[PET-OMAD-S (machine-learned potential)] orthorhombic Cu₂GeTe₃ (copper germanium telluride) (space group #44): bulk modulus B = 55 GPa
[DFT-PBEsol] tetragonal AgZr₂Al intermetallic (space group #123): bulk modulus B = 114 GPa
[rVV10] Hf2SnPtSe8 (space group P2/m): bulk modulus B = 37 GPa
[DFT-PBEsol] tetragonal YZn₂Al₂ intermetallic (space group #139): bulk modulus B = 89 GPa
[DFT-PBEsol] Sr3Mg2Cu2As4 (space group P-3m1): bulk modulus B = 58 GPa
[DFT-PBEsol] MgHfIrIn (space group F-43m): bulk modulus B = 135 GPa
[MACE-MPA-0 (machine-learned potential)] orthorhombic CuPtAl₂ intermetallic (space group #47) (remark: doubtful: it relaxed to a cell whose proportions differ from the given one's by over 8%): bulk modulus B = 159 GPa
[PET-OMat-S (machine-learned potential)] rhombohedral HfGe₃Si₂N₈ (space group #160): bulk modulus B = 228 GPa
[MACE-MPA-0 (machine-learned potential)] tetragonal Ag₂TeI₄ (space group #87): bulk modulus B = 5 GPa
[DFT-HSE06] hexagonal LaScGa₄ intermetallic (space group #191): bulk modulus B = 77 GPa
[PET-MAD-S 1.6 (machine-learned potential)] monoclinic ordered Rb₀.₅K₀.₅PF₄ (space group #5): bulk modulus B = 17 GPa
[DFT-PBEsol] thortveitite-type YDS: bulk modulus B = 145 GPa [experimental value: Y2Si2O7 (γ, P21/c): bulk modulus 112 GPa (ceramic)]
[PET-MAD-S 1.6 (machine-learned potential)] tetragonal CaTiPt₂Al intermetallic (space group #119): bulk modulus B = 105 GPa
[MACE-MPA-0 (machine-learned potential)] Zr3Co2In3 (space group P-62m): bulk modulus B = 110 GPa
[DFT-PBEsol] monoclinic ordered Y₂In₁.₅Ga₀.₅Se (space group #6): bulk modulus B = 70 GPa
[DFT-HSE06] cubic Au₄Mg₃In₅ intermetallic (space group #215): bulk modulus B = 70 GPa
[MACE-MPA-0 (machine-learned potential)] Sc2AuZn (space group P4/mmm): bulk modulus B = 73 GPa
[DFT-PBEsol] tetragonal RbKMgH₄ (rubidium potassium magnesium hydride) (space group #107): bulk modulus B = 22 GPa
[DFT-PBEsol] cubic CaPdTe (calcium palladium telluride) (space group #216): bulk modulus B = 71 GPa
[DFT-HSE06] tetragonal HfTiSi (hafnium titanium silicide) (space group #129): bulk modulus B = 148 GPa
[DFT-PBEsol] monoclinic AlScSi₂O₇ (space group #5): bulk modulus B = 173 GPa
[DFT-PBEsol] SrCaAgSb (space group F-43m): bulk modulus B = 42 GPa
[rigid-ion Morse (force field)] orthorhombic BaZn₂O₃ (barium zinc oxide) (space group #71) (remark: doubtful: it relaxed to a cell whose proportions differ from the given one's by over 8%): bulk modulus B = 122 GPa
[PET-MAD-S 1.6 (machine-learned potential)] ZnCdAt4 (space group I-4), 1 + 1 superlattice: bulk modulus B = 12 GPa